Simulation summary

Calculations on methoxo(methyl)bis(methylcyclopentadienyl)hafnium adsorbed on a full inhibitor layer of butylphosphonic acid (bound by BuPO3H2 + OH* → PC4H10O3* + H2O; 3.4 per nm²), less one molecule per cell, on amorphous SiO2 with 4.1 OH per nm² (1.45 nm² cell) with transition-state theory on ωB97M-V//r2SCAN+rVV10 (remark: not checked against measurements; a better pose may have been missed; one patch of a glass that a learned potential made; the slab has a lower form; with estimated vibrations) yield an activation energy for molecular desorption from the Arrhenius equation at 250 °C of 0.89 eV, a log10 of the molecular desorption rate constant in s⁻¹ at 150 °C of 8.1, a log10 of the molecular desorption rate constant in s⁻¹ at 250 °C of 10.2 and a log10 of the molecular desorption rate constant in s⁻¹ at 350 °C of 11.5.